Simulation summary

Crystal	Symmetry	Theory	Lowest photon energy hν with α ≥ 10 μm⁻¹ [eV]	Power reflection coefficient at 589 nm [%]	Refractive index n (λ = 589 nm)	Extinction coefficient at 589 nm	Refractive index n (λ = 193 nm)	Extinction coefficient at 193 nm
tetragonal Br5 Cl1 Rb2 Sn1	I4mm	PBEsol	4.978	13.89	2.173	0.162	2.172	0.898